Within harmonic transition-state theory on rev-vdW-DF2, the elementary step Ru(PF3)5* → Ru(PF3)4* + PF3* on Ru(0001) at an O precoverage of 7.5 nm⁻² (1.59 nm² cell) (remark: this method missed its lab check on clean surfaces' barriers; an adsorbed state may be short-lived) is found to have a log10 of the reverse reaction rate per site in s⁻¹ at unit coverages and 300 °C of -5.2.